* CsRbK2Pt2Te4 (C2): PBEsol energy of formation -0.78 eV per atom